Calculated properties

crystal & symmetry & system & functional & remark & result \\
\hline
Ni5Mo & P-62m, No. 189 & (10-10) slab, 15.1 Å film & mBEEF & - & mean density of states in a window of roughly ±0.2 eV centred on E_F 1.146 states/eV per atom \\
InAl2C & P63/mmc & (10-10) surface, 10.8 Å film & HSE06 & - & mean density of states in a window of roughly ±0.2 eV centred on E_F 0.238 states/eV per atom \\
AuPtCa2 & Amm2, No. 38 & (010) slab, 3.9 Å film & LDA & doubtful & mean density of states in a window of roughly ±0.2 eV centred on E_F 0.625 states/eV per atom \\
Pt2Te & P63/mmc, No. 194 & (10-11) slab, 12.6 Å film & r2SCAN+SOC & - & mean density of states in a window of roughly ±0.2 eV centred on E_F 0.503 states/eV per atom \\
BaGaSbF & P4/nmm & (100) surface, 7.2 Å film & TM & doubtful & mean density of states in a window of roughly ±0.2 eV centred on E_F 0.251 states/eV per atom \\
Ag2AsSe3 & Imm2, No. 44 & (010) slab, 12.0 Å film & HSE06 & - & mean density of states in a window of roughly ±0.2 eV centred on E_F 0.161 states/eV per atom \\
Ga2Rh2Y & P4/nmm, No. 129 & (100) slab, 6.3 Å film & r2SCAN+SOC & - & mean density of states in a window of roughly ±0.2 eV centred on E_F 0.444 states/eV per atom \\
Al2IrLa & R3m, No. 160 & (11-20) slab, 10.9 Å film & vdW-DF3-opt2 & - & mean density of states in a window of roughly ±0.2 eV centred on E_F 0.570 states/eV per atom \\
AlMn2 & I4/mmm, No. 139 & (110) slab, 9.7 Å film & rMS-RPBEl & - & mean density of states in a window of roughly ±0.2 eV centred on E_F 0.827 states/eV per atom \\
Ir2ZrSi & - & (001)-cut slab, about 10 Å thick (on the ordered crystal's own axes) & r2SCAN & - & mean density of states in a window of roughly ±0.2 eV centred on E_F 0.596 states/eV per atom \\
Ir5Pd & P-3m1 & (10-10) surface, 7.0 Å film & r2SCAN & doubtful & mean density of states in a window of roughly ±0.2 eV centred on E_F 1.143 states/eV per atom \\
Rh2Sc3 & - & (0001)-cut slab, about 11 Å thick & HSE06 & - & mean density of states in a window of roughly ±0.2 eV centred on E_F 0.625 states/eV per atom \\
USeTe & Pnma, No. 62 & (110) slab, 5.5 Å film & LDA & - & mean density of states in a window of roughly ±0.2 eV centred on E_F 2.113 states/eV per atom; spin polarization P close to the Fermi level 81.81 %; maximum local spin moment 1.997 Bohr magnetons \\
In2IrBa & Cmcm, No. 63 & (110) slab, 8.2 Å film & LDA & - & mean density of states in a window of roughly ±0.2 eV centred on E_F 0.792 states/eV per atom \\
Co3Fe2 & - & (0001)-cut slab, about 10 Å thick ({111} on the underlying cubic axes), with Ni for the outermost Fe & PBEsol+SOC & - & mean density of states in a window of roughly ±0.2 eV centred on E_F 1.187 states/eV per atom; maximum local spin moment 1.701 Bohr magnetons; maximum magnitude of the site-projected orbital moment 0.074 Bohr magnetons \\
GaAuCa & C2/m, No. 12 & (110) slab, 7.8 Å film & r2SCAN+SOC & - & mean density of states in a window of roughly ±0.2 eV centred on E_F 0.642 states/eV per atom \\
Ni3Co2As2 & Ibam, No. 72 & (010) slab, 11.0 Å film & PBEsol & - & mean density of states in a window of roughly ±0.2 eV centred on E_F 1.003 states/eV per atom; spin polarization P close to the Fermi level -29.80 %; maximum local spin moment 1.347 Bohr magnetons \\
RhNi4Al5 & P4/mmm & (110) surface, 8.2 Å film & PBEsol & - & mean density of states in a window of roughly ±0.2 eV centred on E_F 0.533 states/eV per atom \\
ZnMn2C & R-3m, No. 166 & (11-20) slab, 8.4 Å film & r2SCAN & - & mean density of states in a window of roughly ±0.2 eV centred on E_F 0.476 states/eV per atom; spin polarization P close to the Fermi level -24.26 %; maximum local spin moment 3.298 Bohr magnetons \\
In3Sc2 & P4/m, No. 83 & (110) slab, 10.0 Å film & r2SCAN & - & mean density of states in a window of roughly ±0.2 eV centred on E_F 0.721 states/eV per atom \\
Zn4MoTi5 & P4/mmm, No. 123 & (110) slab, 4.5 Å film & r2SCAN & - & mean density of states in a window of roughly ±0.2 eV centred on E_F 1.253 states/eV per atom \\
W4Ta5 & I4/mmm, No. 139 & (110) slab, 6.8 Å film & HSE06 & doubtful: the average over energy may be far from the value at the Fermi level itself, and can even change the other way & mean density of states in a window of roughly ±0.2 eV centred on E_F 0.699 states/eV per atom \\
Au6RhZr2 & C2/m, No. 12 & (001) slab, 12.5 Å film & LDA & - & mean density of states in a window of roughly ±0.2 eV centred on E_F 0.537 states/eV per atom \\
Al5In & P4/mmm, No. 123 & (110) slab, 10.4 Å film & r2SCAN+rVV10 & - & mean density of states in a window of roughly ±0.2 eV centred on E_F 0.408 states/eV per atom \\
PtAg3 & C2/m & (010) surface, 8.5 Å film & r2SCAN+SOC & doubtful & mean density of states in a window of roughly ±0.2 eV centred on E_F 0.266 states/eV per atom \\
Ta6VFe & I4/mmm & (100) surface, 8.9 Å film & HSE06 & - & mean density of states in a window of roughly ±0.2 eV centred on E_F 0.680 states/eV per atom \\
Co2Zr2Sc3 & C2/m, No. 12 & (001) slab, 22.3 Å film & BEEF-vdW & - & mean density of states in a window of roughly ±0.2 eV centred on E_F 1.267 states/eV per atom \\
ordered W0.6Mo0.4 & R-3m, No. 166 & (0001) slab, 13.6 Å film & WC & - & mean density of states in a window of roughly ±0.2 eV centred on E_F 0.629 states/eV per atom \\
PtCo4Ir2 & Imm2, No. 44 & - & LDA & - & mean density of states in a window of roughly ±0.2 eV centred on E_F 1.371 states/eV per atom; spin polarization P close to the Fermi level -9.85 %; maximum local spin moment 1.444 Bohr magnetons \\
ScLa2Te2S2 & I4/mmm, No. 139 & - & LDA & - & mean density of states in a window of roughly ±0.2 eV centred on E_F 0.496 states/eV per atom \\
Al3BN2P2 & P3m1, No. 156 & - & r2SCAN & - & mean density of states in a window of roughly ±0.2 eV centred on E_F 0.033 states/eV per atom \\
NiSe & - & (0001) film, about 8 Å thick, with Te for the outermost Se & r2SCAN & - & mean density of states in a window of roughly ±0.2 eV centred on E_F 0.771 states/eV per atom \\